Relaxed structures from a DFT study of one HF molecule in amorphous SiO2 of ordinary density, built by bond switching

They can include metastable forms, forms that only their symmetry keeps from distorting, and reference structures, such as a clean host or a free molecule. Many lattices were held, and may come from another functional. Learned potentials proposed many of the starting structures, and made any amorphous part.

A cell of the film with one added HF (1 F, 1 H, 72 O and 36 Si atoms), relaxed in r2SCAN+rVV10:
110
Lattice="12.2998 -0.1893 0.2126 -0.1886 11.4573 0.0332 0.2144 0.0324 11.7593" pbc="T T T"
Si 1.804 5.145 0.382
O 5.393 11.339 0.375
O 8.165 -0.103 0.619
O 2.501 6.59 0.569
O 6.707 9.027 0.636
Si 9.773 -0.093 0.721
O 10.069 9.856 0.986
O 0.348 5.062 1.129
Si 6.133 7.569 1.078
Si 6.62 10.591 1.086
O 2.797 4.082 1.162
Si 10.566 8.34 1.151
Si 1.173 9.267 1.558
O 4.641 7.751 1.657
Si 3.18 7.154 1.939
O 12.019 8.377 1.861
O 10.249 0.785 1.956
O 9.586 7.551 2.143
O 1.23 10.793 2.122
O 7.067 6.962 2.242
O 2.234 8.381 2.404
O 11.307 3.006 2.731
O 6.316 10.686 2.665
Si 2.87 4.322 2.786
Si 12.262 4.29 2.815
O 3.246 5.9 2.987
Si 8.305 7.513 3.125
Si 10.923 1.512 3.203
O 1.357 4.037 3.309
Si 1.256 0.022 3.558
O 3.783 3.303 3.642
O 7.994 8.992 3.729
O 12.202 0.709 3.768
O 11.596 5.422 3.754
O 2.476 1.01 3.963
Si 6.874 10.112 4.067
O 9.809 1.569 4.347
O 8.614 6.529 4.352
O 0.988 10.234 4.612
Si 3.212 2.23 4.742
O 0.626 7.587 4.65
O 7.761 -0.103 4.797
F 5.614 6.599 4.893
O 5.643 9.454 4.888
O 3.023 8.513 5.118
Si 12.052 6.083 5.167
Si 8.543 1.227 5.254
O 7.591 2.562 5.271
Si 1.426 8.836 5.285
H 5.746 5.83 5.432
O 4.478 1.66 5.597
O 2.197 2.994 5.752
O 0.633 5.211 5.805
Si 4.327 9.202 5.792
Si 9.118 6.316 5.864
O 10.718 6.511 5.98
O 8.8 4.768 6.23
O 3.748 10.648 6.226
Si 7.603 3.71 6.414
O 6.221 4.559 6.527
Si 1.135 3.891 6.572
Si 4.607 0.528 6.757
O 9.114 1.031 6.761
O 0.962 8.975 6.829
O 8.352 7.346 6.858
O 6.151 0.212 7.21
O 12.141 2.778 7.178
O 4.706 8.406 7.156
O 4.29 5.836 7.492
O 7.711 2.97 7.853
Si 5.36 4.72 7.915
O 7.688 9.688 7.94
O 3.73 0.958 8.046
O 1.824 4.343 7.976
Si 4.021 7.297 8.12
Si 8.733 1.753 8.167
O 4.683 3.327 8.248
Si 8.28 8.196 8.236
O 2.439 7.398 8.265
Si 1.271 8.492 8.327
Si 6.814 10.954 8.455
Si 11.613 2.257 8.62
O 11.945 0.686 8.809
O 10.029 2.437 8.821
O 9.734 8.123 8.915
O 8.019 0.611 9.056
Si 4.04 2.143 9.107
O 6.175 5.226 9.228
O 12.288 7.598 9.231
O 1.804 9.765 9.161
O 7.317 7.545 9.331
Si 1.608 3.8 9.483
O 4.716 7.377 9.586
O 5.768 10.563 9.629
O 2.666 2.611 9.796
O 12.385 3.069 9.799
Si 10.985 8.282 9.904
Si 6.136 6.682 9.962
O 11.264 9.854 9.962
Si 11.854 -0.091 10.222
O 5.123 1.596 10.177
O 1.862 4.948 10.57
Si 1.961 10.444 10.61
Si 5.137 0.042 10.653
O 1 0.125 10.747
O 3.417 11.06 10.768
O 10.689 0.545 11.151
O 10.777 7.713 11.415
O 6.319 6.604 11.558
O 1.771 9.325 11.751

A cell of the film with one added HF (1 F, 1 H, 72 O and 36 Si atoms), relaxed in r2SCAN+rVV10:
110
Lattice="12.2998 -0.1893 0.2126 -0.1886 11.4573 0.0332 0.2144 0.0324 11.7593" pbc="T T T"
Si 1.747 5.142 0.358
O 5.397 11.348 0.371
O 2.432 6.597 0.543
O 6.712 9.044 0.644
O 8.159 -0.059 0.712
Si 9.771 -0.119 0.727
O 9.976 9.797 0.953
O 2.761 4.092 1.129
O 0.299 5.047 1.116
Si 6.112 7.593 1.079
Si 6.609 10.605 1.111
Si 10.525 8.306 1.153
O 4.595 7.778 1.593
Si 1.131 9.285 1.566
O 10.386 0.716 1.93
Si 3.142 7.163 1.895
O 11.977 8.388 1.861
O 9.55 7.505 2.146
O 1.182 10.799 2.156
O 6.993 7.007 2.3
O 2.2 8.383 2.389
O 6.256 10.661 2.684
O 11.294 2.992 2.759
Si 2.859 4.33 2.752
Si 12.239 4.285 2.812
O 3.258 5.909 2.943
Si 8.279 7.523 3.143
Si 10.936 1.486 3.212
O 1.349 4.06 3.291
Si 1.254 0.027 3.597
O 3.773 3.304 3.598
O 11.579 5.427 3.743
O 8.011 9.022 3.722
O 12.21 0.729 3.85
O 2.491 1.003 3.97
Si 6.853 10.102 4.077
O 9.755 1.504 4.283
O 8.537 6.549 4.387
O 0.643 7.573 4.646
O 0.994 10.233 4.649
Si 3.22 2.248 4.724
O 7.696 -0.101 4.816
O 5.654 9.373 4.901
O 3.03 8.517 5.125
Si 8.518 1.22 5.246
Si 12.041 6.082 5.157
O 7.597 2.569 5.267
Si 1.429 8.822 5.291
O 4.492 1.69 5.58
O 2.205 3.019 5.724
O 0.605 5.199 5.796
Si 4.321 9.222 5.809
Si 9.113 6.306 5.877
O 10.707 6.569 5.934
O 8.856 4.746 6.215
O 3.768 10.683 6.199
Si 7.625 3.721 6.413
O 6.277 4.591 6.534
Si 1.122 3.879 6.562
Si 4.622 0.564 6.745
O 9.123 1.019 6.739
O 0.975 8.936 6.843
O 8.355 7.317 6.899
O 6.157 0.223 7.207
O 12.167 2.712 7.15
O 4.681 8.426 7.175
O 4.303 5.853 7.504
O 7.737 2.959 7.844
Si 5.404 4.748 7.887
O 7.67 9.675 7.924
O 3.744 0.992 8.035
O 1.816 4.32 7.966
Si 8.753 1.742 8.152
O 4.732 3.347 8.229
Si 4.036 7.3 8.151
O 2.451 7.394 8.331
Si 8.288 8.201 8.251
Si 1.291 8.494 8.348
Si 6.818 10.954 8.447
Si 11.625 2.207 8.591
F 11.331 5.247 8.562
O 11.89 0.612 8.766
O 10.049 2.414 8.81
H 11.801 6.054 8.754
O 9.759 8.192 8.909
O 8.039 0.595 9.042
Si 4.088 2.175 9.095
O 6.201 5.249 9.222
O 12.284 7.568 9.229
O 1.789 9.775 9.176
O 7.366 7.563 9.387
Si 1.612 3.768 9.473
O 0.143 3.109 9.586
O 4.754 7.399 9.603
O 5.774 10.562 9.625
O 2.74 2.657 9.818
Si 10.981 8.279 9.934
Si 6.17 6.687 9.977
O 11.362 9.815 10.045
Si 11.855 -0.091 10.217
O 5.161 1.597 10.16
O 1.783 4.947 10.548
Si 5.148 0.048 10.645
Si 1.953 10.486 10.615
O 1.014 0.192 10.719
O 3.424 11.069 10.762
O 10.655 0.499 11.131
O 10.764 7.66 11.419
O 6.342 6.606 11.578
O 1.73 9.377 11.761

A cell of the film with one added HF (1 F, 1 H, 72 O and 36 Si atoms), relaxed in r2SCAN+rVV10:
110
Lattice="12.2998 -0.1893 0.2126 -0.1886 11.4573 0.0332 0.2144 0.0324 11.7593" pbc="T T T"
Si 1.777 5.142 0.373
O 5.396 11.355 0.373
O 2.45 6.597 0.568
O 6.712 9.043 0.629
O 8.161 -0.069 0.705
Si 9.774 -0.105 0.725
O 10.019 9.827 0.972
O 2.79 4.095 1.149
O 0.321 5.031 1.115
Si 6.125 7.585 1.06
Si 6.608 10.6 1.104
Si 10.558 8.326 1.152
O 4.618 7.77 1.604
Si 1.162 9.283 1.573
O 10.359 0.766 1.92
Si 3.164 7.166 1.916
O 12.002 8.401 1.877
O 9.577 7.518 2.135
O 1.229 10.807 2.139
O 7.026 6.99 2.263
O 2.224 8.386 2.41
O 6.259 10.653 2.679
O 11.298 3.009 2.789
Si 2.878 4.338 2.771
Si 12.256 4.294 2.82
O 3.278 5.914 2.967
Si 8.3 7.515 3.119
Si 10.95 1.491 3.208
O 1.365 4.069 3.303
Si 1.281 0.031 3.58
O 3.793 3.316 3.619
O 11.598 5.447 3.738
O 8.01 9.006 3.704
O 12.234 0.73 3.81
O 2.508 1.017 3.967
Si 6.855 10.08 4.067
O 9.793 1.474 4.313
O 8.558 6.535 4.361
O 1.019 10.242 4.628
Si 3.236 2.251 4.733
O 0.631 7.591 4.662
O 7.516 11.334 4.844
O 5.658 9.355 4.894
O 3.028 8.512 5.132
Si 8.527 1.192 5.234
Si 12.041 6.095 5.162
O 7.622 2.544 5.268
Si 1.427 8.838 5.301
O 4.507 1.697 5.591
O 2.215 3.017 5.736
O 0.605 5.206 5.798
Si 4.323 9.213 5.806
Si 9.102 6.311 5.863
O 10.7 6.526 5.957
O 8.822 4.752 6.218
O 3.786 10.684 6.179
Si 7.611 3.706 6.405
O 6.242 4.533 6.524
Si 1.138 3.893 6.558
Si 4.631 0.558 6.745
O 9.133 0.957 6.747
F 10.273 10.048 6.658
O 0.983 8.976 6.845
H 9.868 10.894 6.789
O 8.333 7.327 6.867
O 6.165 0.225 7.214
O 12.163 2.749 7.159
O 4.688 8.431 7.179
O 4.303 5.859 7.469
O 7.736 2.927 7.826
Si 5.375 4.737 7.876
O 7.676 9.683 7.94
O 3.744 0.974 8.031
O 1.816 4.35 7.965
Si 4.018 7.297 8.133
Si 8.748 1.723 8.159
O 4.674 3.357 8.247
Si 8.285 8.195 8.233
O 2.437 7.389 8.287
Si 1.271 8.485 8.342
Si 6.807 10.945 8.462
Si 11.633 2.233 8.601
O 11.938 0.657 8.794
O 10.047 2.414 8.788
O 9.723 8.08 8.939
O 8.038 0.587 9.055
Si 4.048 2.162 9.094
O 6.185 5.235 9.205
O 12.289 7.579 9.231
O 1.803 9.758 9.179
O 7.303 7.57 9.329
Si 1.607 3.798 9.47
O 4.711 7.368 9.6
O 5.754 10.572 9.633
O 2.667 2.613 9.784
O 12.39 3.049 9.783
Si 10.983 8.256 9.905
Si 6.142 6.68 9.954
O 11.261 9.828 9.962
Si 11.835 -0.114 10.211
O 5.125 1.608 10.169
O 1.843 4.946 10.56
Si 1.95 10.454 10.621
O 0.976 0.124 10.747
Si 5.127 0.057 10.656
O 3.404 11.083 10.777
O 10.648 0.511 11.122
O 10.796 7.69 11.422
O 6.338 6.606 11.554
O 1.765 9.342 11.769

A cell of the film with one added HF (1 F, 1 H, 72 O and 36 Si atoms), relaxed in r2SCAN+rVV10:
110
Lattice="12.2998 -0.1893 0.2126 -0.1886 11.4573 0.0332 0.2144 0.0324 11.7593" pbc="T T T"
Si 1.814 5.133 0.391
O 5.443 11.358 0.368
O 2.499 6.585 0.569
O 6.75 9.042 0.626
O 8.205 -0.064 0.717
Si 9.818 -0.094 0.714
O 10.055 9.832 0.961
O 0.361 5.035 1.133
Si 6.139 7.596 1.069
Si 10.565 8.325 1.149
Si 6.652 10.602 1.104
O 2.823 4.083 1.163
O 4.633 7.809 1.61
Si 1.169 9.259 1.596
O 10.445 0.773 1.887
Si 3.196 7.165 1.923
O 12.008 8.381 1.882
O 9.576 7.526 2.131
O 1.235 10.782 2.167
O 7.025 6.997 2.279
O 2.226 8.354 2.433
Si -0.016 4.487 2.622
O 6.291 10.643 2.676
O 11.346 3.005 2.841
Si 2.915 4.338 2.784
O 3.338 5.911 2.967
Si 8.308 7.51 3.126
Si 10.967 1.486 3.211
O 1.401 4.098 3.323
Si 1.286 0.023 3.6
O 3.818 3.307 3.632
O 11.617 5.455 3.743
O 8.03 8.997 3.729
O 12.232 0.706 3.843
O 2.511 1.018 3.977
Si 6.868 10.074 4.072
O 9.767 1.451 4.264
O 8.573 6.523 4.361
Si 3.253 2.245 4.742
O 0.626 7.599 4.687
O 1.033 10.242 4.662
O 5.66 9.339 4.879
O 7.514 11.321 4.862
Si 8.537 1.181 5.239
Si 12.048 6.093 5.172
O 3.034 8.491 5.154
O 7.616 2.531 5.268
Si 1.44 8.834 5.325
O 4.519 1.682 5.601
O 2.24 3.022 5.748
O 0.618 5.209 5.811
Si 4.339 9.199 5.805
Si 9.105 6.284 5.865
O 10.703 6.514 5.967
O 8.827 4.729 6.218
O 3.796 10.668 6.176
Si 7.619 3.678 6.416
O 6.251 4.509 6.545
Si 1.158 3.895 6.562
Si 4.645 0.538 6.748
O 9.149 0.986 6.733
O 8.339 7.301 6.874
O 0.986 8.976 6.87
O 6.176 0.199 7.215
O 12.188 2.744 7.161
O 4.715 8.42 7.177
O 4.324 5.846 7.474
O 7.758 2.922 7.849
Si 5.383 4.716 7.894
O 7.688 9.647 7.941
O 3.752 0.95 8.033
O 1.817 4.35 7.979
Si 8.768 1.701 8.146
Si 4.045 7.287 8.131
Si 8.29 8.161 8.246
O 4.655 3.349 8.265
O 2.461 7.372 8.276
Si 1.294 8.464 8.359
Si 6.831 10.925 8.457
Si 11.651 2.21 8.588
O 12.032 0.659 8.805
O 10.073 2.371 8.796
O 9.756 8.091 8.906
O 8.06 0.562 9.045
Si 4.04 2.138 9.098
O 6.183 5.213 9.228
O 12.311 7.55 9.242
O 1.837 9.723 9.206
O 7.343 7.527 9.363
Si 1.616 3.792 9.479
O 4.738 7.367 9.597
O 5.776 10.559 9.632
O 2.642 2.576 9.773
O 12.37 3.072 9.793
Si 11.004 8.245 9.899
O 11.307 9.816 9.923
Si 6.154 6.659 9.973
Si 11.883 -0.134 10.209
O 5.117 1.593 10.175
O 1.862 4.924 10.579
Si 1.985 10.421 10.648
Si 5.155 0.042 10.66
O 1.009 0.089 10.772
O 3.439 11.045 10.803
O 10.683 0.494 11.094
H 11.153 3.446 11.089
O 10.799 7.695 11.415
O 6.331 6.603 11.574
F 10.492 3.601 11.741
O 1.792 9.313 11.797

A cell of the film with one added HF (1 F, 1 H, 72 O and 36 Si atoms), relaxed in r2SCAN+rVV10:
110
Lattice="12.2998 -0.1893 0.2126 -0.1886 11.4573 0.0332 0.2144 0.0324 11.7593" pbc="T T T"
F 0.463 2.428 0.445
Si 1.752 5.159 0.423
O 5.397 11.338 0.361
O 8.179 -0.117 0.588
O 2.473 6.601 0.589
O 6.698 9.026 0.641
Si 9.789 -0.058 0.667
O 10.12 9.912 0.995
Si 6.108 7.57 1.068
Si 6.627 10.597 1.073
O 2.762 4.113 1.196
O 0.302 5.136 1.184
Si 10.58 8.381 1.153
Si 1.184 9.291 1.577
O 4.629 7.751 1.68
O 10.265 0.923 1.823
O 12.026 8.405 1.873
Si 3.158 7.163 1.954
O 9.577 7.593 2.128
O 1.259 10.816 2.131
O 7.056 6.955 2.226
O 2.23 8.396 2.432
O 6.324 10.713 2.653
Si 2.829 4.346 2.815
O 11.189 3.108 2.852
Si 12.214 4.338 2.86
O 3.223 5.924 3.022
Si 8.297 7.522 3.106
Si 10.891 1.553 3.151
O 1.312 4.063 3.336
Si 1.239 0.076 3.544
O 12.196 0.771 3.681
O 3.755 3.337 3.663
O 7.962 8.992 3.716
O 11.577 5.494 3.79
O 2.451 1.051 3.997
Si 6.835 10.103 4.058
O 9.761 1.417 4.274
O 8.584 6.546 4.346
O 0.924 10.305 4.62
O 0.568 7.658 4.681
Si 3.196 2.27 4.77
O 5.588 9.398 4.832
O 7.498 11.317 4.886
O 2.956 8.576 5.122
Si 8.527 1.181 5.248
Si 12.021 6.141 5.204
O 7.613 2.537 5.258
Si 1.363 8.912 5.301
O 4.468 1.7 5.614
O 2.192 3.049 5.785
O 0.621 5.277 5.84
Si 4.282 9.233 5.778
Si 9.084 6.31 5.862
O 10.677 6.553 6.011
O 8.819 4.748 6.196
O 3.76 10.688 6.219
Si 7.612 3.695 6.395
O 6.246 4.532 6.509
Si 1.125 3.948 6.593
O 9.142 1.012 6.745
Si 4.614 0.564 6.767
O 0.906 9.055 6.848
O 8.284 7.315 6.861
O 4.672 8.389 7.107
O 6.154 0.232 7.216
O 12.132 2.828 7.188
O 4.275 5.818 7.422
O 7.746 2.955 7.837
Si 5.368 4.725 7.853
O 7.694 9.687 7.922
O 1.785 4.378 8.017
O 3.73 0.971 8.059
Si 3.972 7.266 8.054
O 2.382 7.35 8.133
Si 8.753 1.736 8.151
O 4.685 3.338 8.232
Si 8.232 8.176 8.234
Si 1.243 8.463 8.304
Si 6.822 10.954 8.447
Si 11.623 2.237 8.602
O 11.968 0.665 8.735
O 10.045 2.411 8.829
O 9.677 8.025 8.932
O 8.039 0.597 9.046
Si 4.058 2.165 9.107
O 6.146 5.251 9.189
O 12.261 7.562 9.208
O 1.852 9.666 9.182
O 7.222 7.6 9.328
Si 1.612 3.805 9.514
O 4.625 7.355 9.542
O 5.772 10.564 9.62
O 2.694 2.643 9.811
O 12.4 2.995 9.836
O 11.207 9.827 9.832
Si 6.061 6.694 9.936
Si 10.953 8.247 9.874
Si 11.845 -0.145 10.129
O 5.141 1.604 10.172
Si 5.14 0.048 10.639
O 1.79 4.952 10.611
Si 1.979 10.408 10.6
O 0.977 0.049 10.669
O 3.416 11.073 10.745
O 10.695 0.523 11.06
O 10.788 7.755 11.416
O 6.247 6.623 11.537
H 12.427 2.363 11.656
O 1.803 9.33 11.778

A cell of the film with one added HF (1 F, 1 H, 72 O and 36 Si atoms), relaxed in r2SCAN+rVV10:
110
Lattice="11.4736 -0.0579 0.1384 -0.0578 11.8644 0.1829 0.1383 0.1832 11.6445" pbc="T T T"
O 4.313 7.286 0.321
O 6.07 10.297 0.311
O 9.356 9.672 0.495
F 3.333 11.158 0.489
Si 4.942 3.126 0.723
O 9.514 4.359 0.741
O 6.532 2.887 0.768
Si 0.595 1.053 0.902
O 11.337 2.417 0.912
O 10.99 11.636 0.979
O 8.82 1.822 1.059
O 4.724 4.585 1.397
Si 9.92 2.962 1.461
O 4.157 1.976 1.562
O 2.154 8.281 1.585
Si 3.709 7.864 1.691
Si 10.222 10.378 1.651
Si 5.731 10.185 1.881
O 4.527 9.164 2.155
O 11.275 9.29 2.195
O 1.29 0.83 2.318
O 5.462 11.659 2.454
Si 1.2 8.928 2.721
O 6.978 9.576 2.704
Si 4.659 1.034 2.794
Si 4.837 5.391 2.809
O 3.84 6.653 2.77
O 9.248 10.858 2.865
O 10.135 3.218 3.026
O 6.334 5.976 3.172
O 1.902 10.24 3.354
O 3.427 0.517 3.702
O 5.638 1.943 3.694
O 8.9 5.419 3.719
Si 8.171 9.948 3.693
Si 1.875 11.816 3.695
O 0.994 7.797 3.85
O 4.453 4.336 3.995
Si 10.102 4.402 4.111
O 11.462 5.283 4.199
O 8.926 8.576 4.151
Si 7.399 5.474 4.294
Si 5.499 3.253 4.616
O 6.95 3.962 4.681
O 1.049 0.187 4.841
Si 0.414 6.689 4.853
O 7.647 10.628 5.093
O 10.839 9.924 5.288
O 9.849 3.643 5.506
Si 9.83 8.658 5.501
O 10.001 0.55 5.644
O 7.453 6.302 5.702
O 10.585 7.265 5.745
Si 11.2 11.369 5.942
O 1.464 6.341 6.014
O 5.044 2.776 6.085
O 7.438 1.755 6.358
Si 8.854 1.016 6.718
Si 7.777 10.2 6.68
O 5.35 0.269 6.843
O 8.869 9.008 6.761
Si 5.929 1.762 6.981
Si 9.791 3.644 7.11
Si 7.471 5.772 7.242
O 3.662 6.343 7.348
O 0.135 11.113 7.328
O 6.376 9.77 7.351
O 8.601 4.649 7.544
Si 2.079 6.666 7.459
O 8.325 11.472 7.545
O 6.018 5.147 7.561
O 9.557 2.129 7.664
O 11.238 4.089 7.652
O 3.815 10.167 7.747
O 1.963 8.235 7.839
Si 5.271 10.814 7.95
Si 4.605 5.43 8.273
O 7.72 6.993 8.253
O 5.744 2.207 8.545
O 3.858 4.03 8.5
O 1.378 5.8 8.65
Si 2.833 9.306 8.692
Si 0.372 4.566 8.948
Si 0.411 11.118 8.91
O 0.639 0.815 9.12
O 3.193 1.65 9.206
Si 4.397 2.738 9.293
O 1.756 10.32 9.343
O 5.607 11.211 9.493
O 1.157 3.334 9.658
O 4.798 6.128 9.718
Si 1.691 1.816 9.798
Si 7.848 7.292 9.833
O 3.821 8.586 9.752
O 10.657 10.389 9.821
O 10.576 4.949 9.99
O 9.095 8.278 10.081
O 8.071 10.665 10.106
O 6.459 7.988 10.332
Si 4.885 7.574 10.431
O 8.462 3.28 10.461
Si 9.35 9.802 10.534
O 8.165 5.908 10.623
Si 6.718 11.307 10.673
O 4.624 3.179 10.826
Si 9.211 4.697 10.824
O 7.143 0.969 10.919
O 1.852 1.319 11.358
H 3.001 0.213 11.64
Si 7.802 2.278 11.582

A cell of the film with one added HF (1 F, 1 H, 72 O and 36 Si atoms), relaxed in r2SCAN+rVV10:
110
Lattice="11.4736 -0.0579 0.1384 -0.0578 11.8644 0.1829 0.1383 0.1832 11.6445" pbc="T T T"
O 4.279 7.281 0.3
O 6.003 10.322 0.283
O 9.373 9.644 0.507
Si 4.944 3.141 0.715
O 6.526 2.853 0.775
O 9.524 4.343 0.755
Si 0.624 1.036 0.881
O 11.347 2.399 0.938
O 10.997 11.625 0.973
O 8.823 1.809 1.068
O 4.762 4.613 1.378
Si 9.931 2.943 1.473
O 4.127 2.033 1.584
O 2.138 8.283 1.578
Si 10.229 10.379 1.65
Si 3.713 7.854 1.68
Si 5.706 10.21 1.86
O 4.492 9.188 2.112
O 11.289 9.303 2.228
O 1.293 0.798 2.313
O 5.362 11.679 2.393
O 6.949 9.629 2.698
Si 4.63 1.075 2.799
Si 4.86 5.398 2.802
O 3.853 6.661 2.766
Si 1.203 8.942 2.763
O 9.243 10.863 2.855
O 10.129 3.206 3.041
O 6.345 5.996 3.182
O 1.951 10.241 3.362
O 3.415 0.556 3.728
O 5.655 1.938 3.691
O 8.913 5.424 3.717
Si 8.16 9.968 3.685
Si 1.876 11.825 3.709
O 1.029 7.79 3.865
O 4.469 4.333 3.976
Si 10.109 4.4 4.113
O 8.897 8.583 4.134
O 11.472 5.281 4.189
Si 7.415 5.482 4.298
Si 5.516 3.256 4.61
O 6.963 3.968 4.672
O 1.042 0.172 4.849
Si 0.415 6.681 4.857
O 7.643 10.645 5.087
O 10.829 9.918 5.266
O 9.857 3.657 5.516
Si 9.813 8.658 5.479
O 9.996 0.54 5.649
O 7.472 6.304 5.708
O 10.571 7.265 5.712
Si 11.19 11.354 5.947
O 1.446 6.336 6.03
O 5.051 2.782 6.075
O 7.438 1.752 6.351
Si 8.851 1.015 6.722
O 8.86 9.009 6.744
Si 7.772 10.204 6.673
O 5.343 0.272 6.826
Si 5.929 1.763 6.975
Si 9.799 3.645 7.121
Si 7.479 5.772 7.248
O 3.661 6.339 7.331
O 6.367 9.769 7.33
O 0.118 11.079 7.327
O 6.021 5.148 7.546
Si 2.078 6.658 7.471
O 8.317 11.47 7.549
O 8.606 4.649 7.555
O 9.553 2.128 7.665
O 11.245 4.081 7.665
O 3.81 10.163 7.732
O 1.97 8.229 7.842
Si 5.263 10.814 7.928
Si 4.607 5.43 8.256
O 7.715 6.989 8.266
O 5.751 2.209 8.538
O 3.866 4.03 8.491
O 1.395 5.782 8.654
Si 2.83 9.305 8.69
Si 0.417 11.121 8.909
Si 0.39 4.55 8.963
O 0.652 0.821 9.088
O 3.207 1.646 9.191
Si 4.399 2.737 9.286
O 1.772 10.34 9.331
O 5.622 11.215 9.467
O 1.178 3.32 9.663
O 4.801 6.138 9.697
O 3.85 8.615 9.746
Si 1.71 1.794 9.809
Si 7.861 7.28 9.847
O 10.66 10.405 9.83
O 10.588 4.929 10.001
O 9.113 8.26 10.081
O 8.075 10.625 10.127
Si 4.892 7.576 10.416
O 6.471 7.972 10.362
O 8.467 3.276 10.473
Si 9.375 9.778 10.542
O 8.178 5.896 10.635
Si 6.728 11.304 10.65
O 4.636 3.19 10.818
Si 9.228 4.687 10.837
O 7.169 0.957 10.907
F 0.942 7.989 10.971
O 1.857 1.301 11.349
Si 7.811 2.268 11.586
H 1.412 8.153 11.778

A cell of the film with one added HF (1 F, 1 H, 72 O and 36 Si atoms), relaxed in r2SCAN+rVV10:
110
Lattice="11.4736 -0.0579 0.1384 -0.0578 11.8644 0.1829 0.1383 0.1832 11.6445" pbc="T T T"
O 4.28 7.274 0.301
O 6.002 10.328 0.283
O 9.351 9.681 0.509
Si 4.954 3.141 0.724
H 1.194 3.71 0.717
F 1.946 4.285 0.687
O 9.545 4.354 0.747
O 6.537 2.816 0.797
Si 0.622 1.038 0.892
O 8.863 1.813 1.048
O 11.395 2.452 0.974
O 10.945 11.683 0.974
O 4.829 4.617 1.379
Si 9.932 2.962 1.48
O 4.13 2.033 1.586
O 2.135 8.292 1.581
Si 3.684 7.846 1.673
Si 10.208 10.412 1.655
Si 5.697 10.199 1.861
O 4.496 9.169 2.105
O 11.288 9.354 2.21
O 1.28 0.787 2.322
O 5.353 11.669 2.398
Si 1.199 8.944 2.732
O 6.947 9.626 2.696
Si 4.628 1.072 2.799
Si 4.855 5.404 2.8
O 3.838 6.652 2.76
O 9.226 10.881 2.866
O 10.115 3.214 3.047
O 6.331 6.018 3.205
O 1.941 10.236 3.372
O 3.409 0.558 3.728
O 5.653 1.93 3.696
O 8.899 5.433 3.72
Si 8.149 9.971 3.689
Si 1.875 11.813 3.718
O 0.975 7.806 3.847
O 4.463 4.329 3.967
Si 10.092 4.409 4.122
O 8.893 8.589 4.136
O 11.456 5.282 4.198
Si 7.402 5.491 4.306
Si 5.509 3.256 4.603
O 6.956 3.971 4.668
Si 0.4 6.692 4.847
O 1.043 0.172 4.86
O 7.629 10.645 5.092
O 10.818 9.922 5.272
O 9.834 3.655 5.518
Si 9.806 8.659 5.484
O 10.002 0.544 5.662
O 7.471 6.304 5.721
O 10.561 7.267 5.726
O 1.447 6.347 6.01
Si 11.191 11.352 5.953
O 5.05 2.789 6.073
O 7.441 1.758 6.346
Si 8.849 1.018 6.725
O 8.849 9.012 6.748
Si 7.761 10.207 6.677
O 5.344 0.279 6.819
Si 5.931 1.77 6.967
Si 9.792 3.645 7.123
Si 7.48 5.773 7.259
O 3.665 6.312 7.314
O 6.355 9.775 7.339
O 0.121 11.061 7.333
Si 2.087 6.647 7.449
O 8.308 11.474 7.55
O 8.611 4.654 7.572
O 6.028 5.138 7.558
O 9.548 2.13 7.673
O 11.245 4.081 7.652
O 3.795 10.192 7.738
O 1.99 8.216 7.834
Si 5.257 10.83 7.93
Si 4.609 5.419 8.257
O 7.717 6.994 8.274
O 5.76 2.208 8.532
O 3.867 4.02 8.501
O 1.393 5.782 8.642
Si 2.842 9.298 8.683
Si 0.394 4.544 8.948
Si 0.416 11.097 8.913
O 0.676 0.793 9.091
O 3.222 1.64 9.209
Si 4.416 2.733 9.295
O 1.747 10.279 9.353
O 5.608 11.233 9.47
O 1.163 3.299 9.643
O 4.802 6.138 9.69
O 3.859 8.608 9.736
Si 1.72 1.784 9.805
O 10.652 10.397 9.84
Si 7.86 7.282 9.855
O 10.598 4.928 9.996
O 9.117 8.256 10.105
O 8.052 10.607 10.102
Si 4.892 7.568 10.424
O 6.472 7.97 10.369
O 8.469 3.28 10.475
Si 9.354 9.787 10.546
O 8.185 5.896 10.636
Si 6.72 11.304 10.648
O 4.682 3.18 10.818
Si 9.233 4.688 10.829
O 7.2 0.948 10.898
O 1.843 1.311 11.355
Si 7.821 2.262 11.587
